ZnMg4CaN4 [P63/mmc, hexagonal]
functional: DFT-r2SCAN
mass density: 3.21 g/cm³
E_coh: 3.77 eV atom⁻¹

Li15CuNi4(PO4)8 [P1]
functional: r²SCAN+U
mass density: 2.97 g/cm³
energy above the convex hull of competing phases: 44 meV per atom

KNaBaCu4O8 [Fmm2]
functional: r²SCAN+U
mass density: 4.40 g/cm³
energy above the convex hull of competing phases: 22 meV per atom

Na7Li [P4/mmm]
functional: DFT-r2SCAN
mass density: 0.98 g/cm³
energy above the convex hull of competing phases: 15 meV per atom
E_coh: 1.13 eV atom⁻¹
N(EF): 0.43 per eV per atom

TiB31CN31 [R3m, rhombohedral]
functional: DFT-r2SCAN
mass density: 3.54 g/cm³
energy above the convex hull of competing phases: 166 meV per atom
E_coh: 6.71 eV atom⁻¹

BiLuO4 [Cmmm, orthorhombic]
functional: r²SCAN+rVV10
mass density: 9.01 g/cm³
energy above the convex hull of competing phases: 43 meV per atom
E_coh: 5.30 eV atom⁻¹

SF8 [Cmcm, orthorhombic]
functional: r²SCAN+rVV10
mass density: 2.64 g/cm³
E_coh: 2.66 eV atom⁻¹

PdK2As2 [Cmcm, orthorhombic]
functional: r²SCAN+rVV10
mass density: 3.82 g/cm³
energy above the convex hull of competing phases: 18 meV per atom
E_coh: 3.08 eV atom⁻¹

Co9Ta2Hf [R-3m, rhombohedral]
functional: DFT-r2SCAN
mass density: 12.18 g/cm³
energy above the convex hull of competing phases: 75 meV per atom
E_coh: 5.48 eV atom⁻¹
N(EF): 0.61 per eV per atom

SrCa2SnTe4 [Pmm2]
functional: DFT-r2SCAN
mass density: 4.85 g/cm³
energy above the convex hull of competing phases: 25 meV per atom
E_coh: 3.80 eV atom⁻¹

PdTe2 (palladium ditelluride) [Pa-3, cubic]
functional: DFT-r2SCAN
mass density: 8.11 g/cm³
energy above the convex hull of competing phases: 43 meV per atom
E_coh: 3.17 eV atom⁻¹
N(EF): 0.42 per eV per atom
experiment: PdTe2 (Cd(OH)2 (C6) type, P-3m1): density 8.33 g/cm³ (single crystal, pycnometry)

Ga4ZnBe3As4Te4 [P2221, orthorhombic]
functional: DFT-r2SCAN
mass density: 5.23 g/cm³
energy above the convex hull of competing phases: 33 meV per atom
E_coh: 3.23 eV atom⁻¹

LiAg3F2 [P-3m1]
functional: DFT-r2SCAN
mass density: 7.88 g/cm³
energy above the convex hull of competing phases: 12 meV per atom
E_coh: 3.45 eV atom⁻¹
N(EF): 0.10 per eV per atom

CdLaAsSe [Pmmn, orthorhombic]
functional: r²SCAN+rVV10
mass density: 6.26 g/cm³
energy above the convex hull of competing phases: 37 meV per atom
E_coh: 4.17 eV atom⁻¹

Nb6La4O19 [I222, orthorhombic]
functional: DFT-r2SCAN
mass density: 6.20 g/cm³
energy above the convex hull of competing phases: 86 meV per atom
E_coh: 6.93 eV atom⁻¹

CaPtSiO5 [P-1]
functional: DFT-r2SCAN
mass density: 6.17 g/cm³
E_coh: 5.57 eV atom⁻¹

Bi2O5S [P1, triclinic], NSP calculation
functional: DFT-r2SCAN
mass density: 7.76 g/cm³
E_coh: 4.06 eV atom⁻¹

NiY3 [Cmcm, orthorhombic], NSP calculation
functional: DFT-r2SCAN
mass density: 5.00 g/cm³
E_coh: 4.42 eV atom⁻¹
N(EF): 1.29 per eV per atom

Hf3Zn2N [Fd-3m]
functional: DFT-r2SCAN
mass density: 10.74 g/cm³
energy above the convex hull of competing phases: 308 meV per atom
E_coh: 5.03 eV atom⁻¹
N(EF): 0.69 per eV per atom

ZrOSe [P213]
functional: DFT-r2SCAN
mass density: 6.19 g/cm³
energy above the convex hull of competing phases: 34 meV per atom
E_coh: 6.31 eV atom⁻¹

AlNbN2 [P63mc]
functional: DFT-r2SCAN
mass density: 5.76 g/cm³
energy above the convex hull of competing phases: 249 meV per atom
E_coh: 6.14 eV atom⁻¹

SnCu4Ca [F-43m, cubic]
functional: DFT-PBEsol
mass density: 7.54 g/cm³
N(EF): 0.05 per eV per atom

Re3TaN6 [P63/mcm, hexagonal]
functional: DFT-r2SCAN
mass density: 12.42 g/cm³
energy above the convex hull of competing phases: 84 meV per atom
E_coh: 6.23 eV atom⁻¹
N(EF): 0.58 per eV per atom

W2MgO6 [Pmn21, orthorhombic]
functional: r²SCAN+U
mass density: 7.78 g/cm³
energy above the convex hull of competing phases: 133 meV per atom